We ran PBEsol on Hf$_2$Cu$_4$Te$_5$S (#8) and found that its mean atomic volume is 23.0 Å^3/atom.

We ran r²SCAN+D3(BJ) on C$_8$H$_{12}$S$_4$ (#2) (P = 0.5 GPa) and found that its mean atomic volume is 10.5 Å^3/atom.

We ran r²SCAN on K2SI3Br3 (Fmm2) and found that its mean atomic volume is 35.2 Å^3/atom.

We ran PET-MAD-S 1.6 (machine-learned potential) on Sn$_2$La$_2$ZnMg (#71) and found that its mean atomic volume is 27.6 Å^3/atom.

When CoWSi (#216) is calculated with LDA, the mean atomic volume is 13.6 Å^3/atom.

We ran r²SCAN on La2Ir3CuGa4 (P-4m2) and found that its mean atomic volume is 18.8 Å^3/atom.

When Nb4MnRu (Amm2) is calculated with PBEsol, the mean atomic volume is 15.6 Å^3/atom.

When B6As5Sb (Cm) (+1% biaxial strain in the (001) plane) is calculated with CHGNet 0.3.0 (machine-learned potential), the mean atomic volume is 15.0 Å^3/atom.